DFT results

When C16H8F6O6S2 (P-1) (pressure: 0.5 GPa) is calculated with LDA (remark: doubtful), the hole mass (harmonic mean over directions) is 3.107 m_e. We ran PBEsol on MoFeGaC (P-3m1) and found that its density of states within about 0.2 eV of the Fermi level is 0.618 states/eV per atom, its spin polarisation near the Fermi level is -52.64 %, its shear modulus (Hill average) is 90.30 GPa, its Young's modulus (Hill average) is 236.1 GPa, its elastic constant C11 is 296.8 GPa and its elastic constant C12 is 127.2 GPa. We ran HSE06 on CaLaGa4 (F-43m) and found that its volume is 21 Å³ per atom. We ran HISS on Nb2CrFe3 (P63/mmc) (under uniaxial strain of +1.2% in the [0001] direction) and found that its calculated band gap is 0.0 eV.